{"formula": "YAu2Si2", "sg": "I4/mmm", "xc": "r²SCAN", "remark": "without LO-TO splitting", "ω_max(Γ) [cm^-1]": 481}
{"formula": "GeTe2F12", "sg": "Pnnm", "xc": "r2SCAN+rVV10", "lattice vibrational free energy at 50 K [meV per atom]": 55, "lattice vibrational free energy at 100 K [meV per atom]": 52, "lattice vibrational free energy at 200 K [meV per atom]": 38, "lattice vibrational free energy at 298 K [meV per atom]": 15, "lattice vibrational free energy at 600 K [meV per atom]": -92, "lattice vibrational free energy at 1000 K [meV per atom]": -291}
{"formula": "laihunite (Fe3Si2O8)", "xc": "r2SCAN+U", "specific heat at constant volume at 298 K [kJ/(kg K)]": 0.633}
{"formula": "Zn4B6O12Te", "sg": "I-43m", "case": "electrons in the conduction band", "xc": "HSE06+SOC", "Seebeck coefficient S at T = 600 K and doping concentration 1e+18 cm⁻³ [uV/K]": -478, "Seebeck coefficient S at T = 600 K and doping concentration 1e+19 cm⁻³ [uV/K]": -283, "Seebeck coefficient S at T = 600 K and doping concentration 1e+20 cm⁻³ [uV/K]": -114}